DFT results

According to r²SCAN, the (001) facet of La₃Ir₂B₂N₃ (#139) has a surface energy of 0.9 J/m2.

According to r²SCAN, the (0001) facet of HfNb₂C₂ (#166) has a work function of 4.7 eV.

At the derived from HSE06, and from the study of doping limits (r2SCAN+rVV10, against HSE06's band edges) level, Mg₂SeS (#166) shows a span between the two doping limits of 3.22 eV.

According to r²SCAN, Pd5TlS (P4/mmm) has a density of 11.30 g/cm³, an energy above competing phases of 22 meV/atom, a cohesive energy of 3.91 eV/atom and a states at Fermi level of 0.45 per eV per atom.

At the r²SCAN level, the (110) facet of Sc₂FeIr₅B₂ (#127) shows a work function of 4.1 eV.

At the r²SCAN level, SrHf₄N₆ (#12) shows a bulk modulus of 169 GPa.

At the r2SCAN+rVV10 level, the (013) surface of Sb3AsS6 (Pmc21) shows a surface energy of 0.3 J/m2.

At the r2SCAN+rVV10 level, the (310) facet of Bi₂TiO₅ (#36) shows an ionization energy of 7.0 eV.

At the r²SCAN level, WMo₄ (#12) (remark: 58% if the elements aren't told apart) shows a share of the equilibrium shape on its main form of face of 13 %.

At the r²SCAN level, FeGaSi (#107) shows a largest atomic moment of 1.44 μB, a magnetisation of 0.00 T, a size of the spin polarisation at Fermi level of 0.00 % and a lead of parallel spins over the best other order of -13 meV per magnetic atom.

According to r²SCAN, KSr₂ScSi₂O₈ (#164) has a formation energy of -3.2 eV/atom.

According to r²SCAN, the (1̄11) facet of Mn₃Fe (#1) has a surface energy of 1.9 J/m2.

At the r²SCAN level, the (110) facet of Ni₃Zn (#221) shows a work function of 4.4 eV.

At the HSE06 level, ZnHfF₆ (#148) shows a theoretical least direct gap of 9.16 eV.

According to r²SCAN, the (121) facet of CdBeSi₂N₄ (#82) (remark: may be polar) has a surface energy of 2.2 J/m2.

According to PBEsol, the (303̄2) facet of ZrIrSn (#189) has a work function of 4.2 eV.

According to r²SCAN, the (001) facet of Ba₄PdIn₃ (#25) has an adsorption energy of whole H2S in r2SCAN of -0.64 eV.

According to r²SCAN, PbSb₂O₆ (#62) (spin polarisation off) has a formation energy of -1.5 eV/atom.

According to r2SCANh, Bi₇Cd₁₆ScSb₈O₄₈ (#146) has a theoretical band gap of 3.3 eV.

According to r²SCAN, Zr₇Ta₉C₁₆ (#2) has a formation energy of -0.9 eV/atom.

At the r²SCAN level, the (023) facet of Nb₄AlC₂ (#63) shows a surface energy of 2.4 J/m2.

According to r2SCAN+rVV10, Zn₂SnSiN₄ (#7) has a density of 5.92 g/cm³, an energy above competing phases of 11 meV/atom and a cohesive energy of 4.43 eV/atom.

According to r2SCAN+rVV10, GaTe (#140) (remark: with most of the surface rearranged) has a share of the equilibrium shape on {001} of 0.0 %.

At the r²SCAN level, Fe₂Pd (#227) shows a formation energy of 0.0 eV/atom.